Calculated properties

* diamond cubic Si, pair made of substitutional nitrogen and substitutional aluminum, charge -1, spin 1/2, about Cs symmetry, nucleus: Si with 4 Si at 2.35 to 2.36 Å, 5.84 Å from the atom with the most spin, mean of 2 alike: HSE06 (remark: the isotropic part lacks core polarization) ²⁹Si HFC Axx (principal value of smallest magnitude) -17.5 MHz, middle principal silicon-29 HFC value by magnitude -18.0 MHz, largest-magnitude principal value of the ²⁹Si hyperfine tensor -23.6 MHz
* 4H-CSi (P63mc), vacancy on the silicon sublattice, 4H polytype, charge -2, spin 1, on the quasi-cubic site of Si, about Cs symmetry, nucleus: Si with 4 C at 1.82 to 1.90 Å, 4.89 Å from the atom with the most spin, mean of 2 alike: HSE06 (remark: not fully relaxed; the isotropic part lacks core polarization) ²⁹Si HFC Axx (principal value of smallest magnitude) 10.6 MHz, middle principal silicon-29 HFC value by magnitude 11.2 MHz, largest-magnitude principal value of the ²⁹Si hyperfine tensor 11.7 MHz
* alpha-quartz SiO2 (P3221), interstitial Fe, charge +1, spin 3/2, about C2 symmetry, nucleus: Si with 4 O at 1.59 to 1.65 Å, 2.73 Å from the atom with the most spin: HSE06 (remark: the isotropic part lacks core polarization) ²⁹Si HFC Axx (principal value of smallest magnitude) 0.21 MHz, middle principal silicon-29 HFC value by magnitude 2.37 MHz, largest-magnitude principal value of the ²⁹Si hyperfine tensor 2.45 MHz
* beta-N4Si3, pair made of carbon at the silicon position and aluminum at the silicon position, charge 0, spin 1/2, about C1 symmetry, nucleus: Si with 4 N at 1.72 to 1.74 Å, 1.72 Å from the atom with the most spin, the lower in isotropic coupling's size of 2 such: HSE06 (remark: the isotropic part lacks core polarization) ²⁹Si HFC Axx (principal value of smallest magnitude) 28.3 MHz, middle principal silicon-29 HFC value by magnitude 29.8 MHz, largest-magnitude principal value of the ²⁹Si hyperfine tensor 31.3 MHz
* sinoite (N2OSi2), silicon–nitrogen divacancy, charge +1, spin 1, about C1 symmetry, nucleus: Si with 1 O at 1.61 Å and 3 N at 1.70 to 1.95 Å, 6.61 Å from the atom with the most spin: HSE06 (remark: the isotropic part lacks core polarization) ²⁹Si HFC Axx (principal value of smallest magnitude) -5.34 MHz, middle principal silicon-29 HFC value by magnitude -5.79 MHz, largest-magnitude principal value of the ²⁹Si hyperfine tensor -9.32 MHz
* wurtzite AlN, silicon at the aluminum position, charge 0, spin 1/2, about Cs symmetry, nucleus: Si with 4 N at 1.80 to 1.89 Å, part of the defect and with the most spin: HSE06 (remark: this charge is never the stable one; the isotropic part lacks core polarization) ²⁹Si HFC Axx (principal value of smallest magnitude) -88.9 MHz, middle principal silicon-29 HFC value by magnitude -89.1 MHz, largest-magnitude principal value of the ²⁹Si hyperfine tensor -152 MHz
* zincblende Si0.5Ge0.5 (F-43m), pair made of a vacancy on the silicon sublattice and boron at the germanium position, an ordered alloy, charge -1, spin 1, about C3v symmetry, nucleus: Si with 4 Ge at 2.40 to 2.41 Å, 6.2 Å from the atom with the most spin, mean of 6 alike: HSE06 (remark: the ground state is unsure; the isotropic part lacks core polarization) ²⁹Si HFC Axx (principal value of smallest magnitude) -4.01 MHz, middle principal silicon-29 HFC value by magnitude -4.15 MHz, largest-magnitude principal value of the ²⁹Si hyperfine tensor -7.50 MHz